Computed values

- CoSbF₆ in P4/mmm, No. 123: r2SCAN+U+rVV10 computed band gap 0.00 eV
- Fe₂OsAl in Imma, No. 74: r2SCAN computed band gap 0.00 eV
- Mo₃CrRh₁₁Pt in Pmm2, No. 25: r2SCAN computed band gap 0.00 eV
- aluminum orthoborate in C2/c, No. 15: r2SCAN computed band gap 7.46 eV
- Co₃MnO₄ in Pmn2₁, No. 31: r2SCAN+U computed band gap 1.05 eV
- La2WO6 in Pmn21: HSE06 computed band gap 4.41 eV
- YGe₃N₅ in Pna2₁, No. 33: r2SCAN computed band gap 2.88 eV
- SnMoN in P3̄, No. 147: r2SCAN+rVV10 computed band gap 0.00 eV
- NaAlV₃O₈ in R3̄m, No. 166: r2SCAN+U computed band gap 1.21 eV
- In3C in Pm-3m: r2SCAN computed band gap 0.00 eV
- Fe3AlIr2O9 in P63/mcm: HSE06 computed band gap 1.12 eV
- AgZnInSe₃ in Cm, No. 8: HSE06 computed band gap 0.95 eV
- Y2Be2SiO7 in P-421m: HSE06 computed band gap 7.00 eV
- FeInHf₂O₆ in Pca2₁, No. 29: r2SCAN+U computed band gap 0.81 eV
- thulium pyrogermanate in Fd3̄m, No. 227: HSE06 (remark: 4f levels left out) computed band gap 5.39 eV
- ScTi3N5 in Cm: r2SCAN computed band gap 1.44 eV
- Au2RuO3 in Pm: r2SCAN computed band gap 0.00 eV
- MnAuSi₂ in Pmm2, No. 25: r2SCAN computed band gap 0.00 eV
- YMnBO₅ in P1̄, No. 2: r2SCAN+U computed band gap 2.08 eV
- NaLiMg₃S₄ in P3m1, No. 156: HSE06 computed band gap 3.94 eV
- KF₃ in I4/mcm, No. 140: HSE06 computed band gap 4.79 eV
- MnScTiO5 in Pbca: r2SCAN+U computed band gap 1.67 eV
- Mn3Zn2Ge5 in Cmcm: r2SCAN computed band gap 0.00 eV
- aluminium vanadate in P3₁21, No. 152: HSE06 computed band gap 5.28 eV